First-principles data

DFT (PBE) gives V3Ir11 [No. 65] a formation energy from the elements of -0.42 eV per atom. r2SCAN meta-GGA predicts that GdY2H4 [No. 156] has a formation energy from the elements of -0.64 eV per atom. HSE06 hybrid DFT gives LuCd2NbO6 [No. 148] a formation energy from the elements of -2.33 eV per atom. r2SCAN meta-GGA gives Dion–Jacobson RbLaNb2O7 [No. 123] a formation energy from the elements of -3.09 eV per atom. r2SCAN+rVV10 gives Rb2SnO3 [No. 63] a formation energy from the elements of -1.82 eV per atom. r2SCAN meta-GGA gives KBiF6 [R-3] a formation energy from the elements of -2.37 eV per atom. r2SCAN meta-GGA gives Tl2Fe3O3(SO4)2 [P321] a formation energy from the elements of -1.46 eV per atom. r2SCAN meta-GGA predicts that KSi3O2N3 [No. 146] has a formation energy from the elements of -1.67 eV per atom.